As1 Cu2 S4 (I-42m, No. 121) by r²SCAN → ΔHf -0.19 eV/atom
double perovskite Ba2GdRuO6 by r²SCAN → ΔHf -2.71 eV/atom
Fe1 O8 Pb2 Pu1 (Cmmm, No. 65) by r2SCAN+U → ΔHf -1.70 eV/atom
Pd8SbAs2 (C2/m) by r²SCAN → ΔHf -0.38 eV/atom
Cu3 Dy1 O8 Pb2 Sr2 (P4/mmm, No. 123) by r2SCAN+U → ΔHf -1.99 eV/atom
C4 Mg3 O12 Sn1 (R32, No. 155) by r²SCAN → ΔHf -1.98 eV/atom
Cs4BaV6O18 (R3c) by r²SCAN → ΔHf -2.65 eV/atom
Mg15Sn (P-6m2) by r²SCAN → ΔHf -0.02 eV/atom
Cs3Sn2Br5Cl2 (I4/mmm) by r2SCAN+rVV10 → ΔHf -1.55 eV/atom
Tl4Sn5S12 (P-1) by r2SCAN+rVV10 → ΔHf -0.51 eV/atom
Rh5 W3 (Amm2, No. 38) by r²SCAN → ΔHf -0.19 eV/atom
Al16 Rh7 Ti6 (Fm-3m, No. 225) by r²SCAN → ΔHf -0.80 eV/atom
Ru2 Sn1 Zn1 (Fm-3m, No. 225) by r²SCAN → ΔHf -0.06 eV/atom
B2 Co5 Si1 (I4/mcm, No. 140) by r²SCAN → ΔHf -0.25 eV/atom
La8 S1 Sn5 (I-4, No. 82) by r²SCAN → ΔHf -1.06 eV/atom
Al2 Co2 Fe2 Hf1 Ti1 (P-4m2, No. 115) by r²SCAN → ΔHf -0.41 eV/atom
As1 Gd1 I2 Y1 (P3m1, No. 156) by r2SCAN+rVV10 → ΔHf -1.71 eV/atom
As4 Hf1 Ni1 Pd3 Ti1 Zr1 (Pm, No. 6) by r²SCAN → ΔHf -0.83 eV/atom
In4 Mg2 Sn1 Zr1 (I4/mmm, No. 139) by r²SCAN → ΔHf -0.13 eV/atom
Ag1 Cu7 (C2/m, No. 12) by r²SCAN → ΔHf 0.06 eV/atom
S8 Tl3 Tm3 U1 (R-3m, No. 166) by r2SCAN+rVV10 → ΔHf -1.73 eV/atom
Cr1 Pd2 Pt1 (I-4m2, No. 119) by r²SCAN → ΔHf -0.22 eV/atom
Ir1 Ni6 Zn3 (P21/m, No. 11) by r²SCAN → ΔHf -0.13 eV/atom
Ni8 P2 Pd1 (P-1, No. 2) by r²SCAN → ΔHf -0.23 eV/atom